At the PBEsol Born charges level, the cell's unreacted O-H bonds (1, held in place) around the step O-H* + MoOCl4 → O-MoOCl3* + HCl on (101)-oriented alpha-cristobalite SiO₂ with 4.9 Q3 Si-OH surface sites per nm² (1.6 nm² cell) (remark: not checked against measurements; the product may have lower forms; rough, from few k-points) shows a summed infrared intensity of their stretches (after the step, field normal to the surface) of 2 km/mol.